Computed values

N2H4(ads) → 2 NH2(ads) on Mo(110) with 6.2 preadsorbed I atoms per nm², periodic surface cell of 1.12 square nanometres | harmonic transition-state theory on r2SCAN+rVV10//rev-vdW-DF2 (remark: the same calculation in rev-vdW-DF2 missed its lab check on clean surfaces' barriers; any barrier to entering the layer is left out; only an estimate, as no saddle converged) | log10(sr) at 300 °C, with sr the reactive sticking coefficient without blocking by the layer -0.5
the reaction Ir(EtCp)(cod)* → Ir(cyclo[CCH2CH2CHCHCH2CH2CH])(EtCp)* + H* on Ir(211) precovered with 7.7 NH per nm², 1.82 nm² cell, cod: 1,5-cyclooctadiene | harmonic transition-state theory on RPBE//rev-vdW-DF2 (remark: any barrier to entering the layer is left out; may be too fast, as any rise to the separated fragments isn't counted) | log10(sr) at 300 °C, with sr the reactive sticking coefficient without blocking by the layer -22.1
the reaction HCOOH* → HCOO* + H* on Ru(0001) precovered with 1.9 chd per nm², 1.59 nm² cell, chd: 1,3-cyclohexadiene | harmonic transition-state theory on rev-vdW-DF2 (remark: this method missed its lab check on clean surfaces' barriers; any barrier to entering the layer is left out) | log10(sr) at 300 °C, with sr the reactive sticking coefficient without blocking by the layer 0.0
reaction TiCpCl3* → Ti(cyclo[CCHCHCHCH])Cl3* + H* on Si-terminated C54-TiSi2(111) precovered with 5.1 I per nm², periodic surface cell of 1.36 square nanometres | harmonic transition-state theory on RPBE//rev-vdW-DF2 (remark: the barrier may be too high, as the path starts above the reactants' lowest state; the surface itself rearranges; the layer rearranges into a higher form than its reference, and a lower one may exist; may be too fast, as any rise to the separated fragments isn't counted) | log10(sr) at 300 °C, with sr the reactive sticking coefficient without blocking by the layer -31.9